DFT results

fluorinated (-111) face of monoclinic-phase HfO₂ carrying 18.3 fluorine atoms per square nanometer, surface Hf atom (bonded to 7 O and F; 5.5 Å below the adsorbate-free surface's top heavy atom) beside intact adsorbed HfI4, coverage 0.76 × 10¹⁴ cm⁻²
functional: PBEsol ΔSCF on r2SCAN+rVV10 geometries
remark: its lab check passed, but had no case like this; the surface is metastable, as it has a lower form; its calibration, in a metal, may not carry over; at best metastable, as a reacted form is lower; a bond of the surface opens; less sure for a transition metal in a compound
Hf 4f7/2 binding energy (referenced to the vacuum level of the adsorbate-free surface, calibrated to one measured line): 23.22 eV